DFT results

We ran r2SCAN+U on orthorhombic Cr2SnTeO8 (Cmmm) and found that its electrons per atom (filled shells, Cr 3d) is 4.0, its band centre from the valence band top (filled shells, Cr 3d) is -2.40 eV, its electrons per atom (filled shells, Sn 5s) is 0.6, its band centre from the valence band top (filled shells, Sn 5s) is -7.61 eV, its electrons per atom (filled shells, Sn 5p) is 0.9 and its band centre from the valence band top (filled shells, Sn 5p) is -5.16 eV.
We ran r2SCAN on Er(ClO4)3·H2O (P-1) and found that its electrons per atom (filled shells, O 2p) is 4.7 and its band centre from the valence band top (filled shells, O 2p) is -2.85 eV.
When Sc2HI3 (C2/m) is calculated with r2SCAN+rVV10, the electrons per atom (filled shells, Sc 3d) is 1.9, the band centre from the Fermi level (filled shells, Sc 3d) is -3.08 eV, the electrons per atom (filled shells, H 1s) is 1.3, the band centre from the Fermi level (filled shells, H 1s) is -6.32 eV, the electrons per atom (filled shells, I 5p) is 5.3 and the band centre from the Fermi level (filled shells, I 5p) is -4.44 eV.
When G-phase Zr6Ni16Ge7 is calculated with r2SCAN, the electrons per atom (filled shells, Ge 4p) is 3.3 and the band centre from the Fermi level (filled shells, Ge 4p) is -4.33 eV.
We ran r2SCAN on monoclinic Hf4Ta2Al3C3 (C2/c) and found that its electrons per atom (filled shells, C 2p) is 3.3 and its band centre from the Fermi level (filled shells, C 2p) is -4.04 eV.
When trigonal BaPt2O6 (P-31m) is calculated with r2SCAN, the electrons per atom (filled shells, Ba 5p) is 5.9, the band centre from the Fermi level (filled shells, Ba 5p) is -11.18 eV, the electrons per atom (filled shells, Pt 5d) is 7.3, the band centre from the Fermi level (filled shells, Pt 5d) is -4.61 eV, the electrons per atom (filled shells, O 2p) is 4.9 and the band centre from the Fermi level (filled shells, O 2p) is -3.52 eV.
When monoclinic K2H2Se (C2/c) is calculated with r2SCAN, the electrons per atom (filled shells, K 3p) is 6.0, the band centre from the valence band top (filled shells, K 3p) is -13.36 eV, the electrons per atom (filled shells, H 1s) is 1.0, the band centre from the valence band top (filled shells, H 1s) is -7.04 eV, the electrons per atom (filled shells, Se 4p) is 5.4 and the band centre from the valence band top (filled shells, Se 4p) is -0.23 eV.
When Ba3Pt4In2Ga2 (P-3m1) is calculated with r2SCAN, the electrons per atom (filled shells, Ba 5p) is 5.9, the band centre from the Fermi level (filled shells, Ba 5p) is -13.59 eV, the electrons per atom (filled shells, Pt 5d) is 9.2, the band centre from the Fermi level (filled shells, Pt 5d) is -3.04 eV, the electrons per atom (filled shells, In 5s) is 1.4 and the band centre from the Fermi level (filled shells, In 5s) is -5.41 eV.
We ran r2SCAN on monoclinic Pb3TiO5 (P21) and found that its electrons per atom (filled shells, Pb 6s) is 1.7, its band centre from the valence band top (filled shells, Pb 6s) is -5.72 eV, its electrons per atom (filled shells, Pb 6p) is 1.1, its band centre from the valence band top (filled shells, Pb 6p) is -2.72 eV, its electrons per atom (filled shells, Ti 3d) is 2.1 and its band centre from the valence band top (filled shells, Ti 3d) is -2.90 eV.
We ran r2SCAN+rVV10 on monoclinic C6H4N6 (P21/c) and found that its electrons per atom (filled shells, C 2p) is 2.8, its band centre from the valence band top (filled shells, C 2p) is -5.12 eV, its electrons per atom (filled shells, H 1s) is 0.7, its band centre from the valence band top (filled shells, H 1s) is -6.01 eV, its electrons per atom (filled shells, N 2p) is 2.9 and its band centre from the valence band top (filled shells, N 2p) is -5.68 eV.
We ran r2SCAN+rVV10 on rhombohedral NiAlTe (R3m) and found that its electrons per atom (filled shells, Ni 3d) is 9.0, its band centre from the Fermi level (filled shells, Ni 3d) is -2.59 eV, its electrons per atom (filled shells, Al 3p) is 2.2, its electrons per atom (filled shells, Te 5s) is 1.8, its band centre from the Fermi level (filled shells, Te 5s) is -11.88 eV and its electrons per atom (filled shells, Te 5p) is 4.2.
When La6RhIr2Pd (R3) is calculated with r2SCAN, the electrons per atom (filled shells, Ir 5d) is 8.0, the band centre from the Fermi level (filled shells, Ir 5d) is -2.75 eV, the electrons per atom (filled shells, Pd 4d) is 9.2 and the band centre from the Fermi level (filled shells, Pd 4d) is -3.65 eV.
We ran r2SCAN on tetragonal KGdTa2O7 (P4/mmm) and found that its electrons per atom (filled shells, Ta 5d) is 2.4, its band centre from the valence band top (filled shells, Ta 5d) is -4.02 eV, its electrons per atom (filled shells, O 2p) is 4.9 and its band centre from the valence band top (filled shells, O 2p) is -2.57 eV.
We ran r2SCAN+rVV10 on rhombohedral Na3CeBi3Se8 (R-3m) and found that its electrons per atom (filled shells, Ce 5d) is 2.1, its electrons per atom (filled shells, Ce 4f) is 1.0, its band centre from the valence band top (filled shells, Ce 4f) is -0.57 eV, its electrons per atom (filled shells, Bi 6s) is 2.0, its band centre from the valence band top (filled shells, Bi 6s) is -9.77 eV and its electrons per atom (filled shells, Bi 6p) is 2.2.
When tetragonal Ti12Ga3Al (P4/mmm) is calculated with r2SCAN, the electrons per atom (filled shells, Ti 3d) is 2.9, the band centre from the Fermi level (filled shells, Ti 3d) is -1.30 eV, the electrons per atom (filled shells, Ga 4s) is 1.2, the band centre from the Fermi level (filled shells, Ga 4s) is -7.07 eV, the electrons per atom (filled shells, Ga 4p) is 2.7 and the band centre from the Fermi level (filled shells, Ga 4p) is -2.63 eV.
When orthorhombic LaI3 (Cmcm) is calculated with r2SCAN+rVV10, the electrons per atom (filled shells, La 5d) is 1.8, the electrons per atom (filled shells, La 4f) is 0.2, the band centre from the valence band top (filled shells, La 4f) is -1.45 eV, the electrons per atom (filled shells, I 5p) is 5.3 and the band centre from the valence band top (filled shells, I 5p) is -1.92 eV.